| Formula | Theory | Valence offset (film less substrate) [eV] | Conduction offset (film less substrate) [eV] |
|---|---|---|---|
| I-42d CuAlSe2(110) on Cc Ga2Se3(010) | r²SCAN+rVV10 with HSE06 band edges | 0.438 | 0.692 |
| cuprite Cu2O(111) on a cubic Si(111) substrate | r²SCAN+rVV10 with HSE06 band edges | -0.571 | 0.266 |
| rhombohedral CuAlO2(01-12) on a cubic PbTe(100) substrate | r²SCAN+rVV10 with HSE06 band edges | -1.34 | 1.77 |
| cubic SrS(100) on a cubic ZnTe(110) substrate, fit 2 | r²SCAN+rVV10 with HSE06 band edges | -1.16 | 0.227 |